Simulation summary

amorphous InGaZnO4 (cooled at 270 K/ps), O atom (neighbours In at 2.11 Å (which has 5 O), In at 2.25 Å (6 O), In at 2.27 Å (6 O), In at 2.39 Å (6 O)), defect-free, quenched sample 3, 1 eV broadening, energy scale calibrated to ZnO's measured peak | r2SCAN with half a core hole (remark: such values missed their lab check; a learned potential made the glass) | onset of the O K-edge absorption (where the cross-section reaches 0.25 Mb) 531.18 eV | centroid of the O K-edge absorption (over 528 to 548 eV) 537.98 eV | peak energy of the O K-edge absorption (1st of 3 peaks) 533.0 eV | peak energy of the O K-edge absorption (2nd of 3 peaks) 537.6 eV | peak energy of the O K-edge absorption (3rd of 3 peaks) 545.3 eV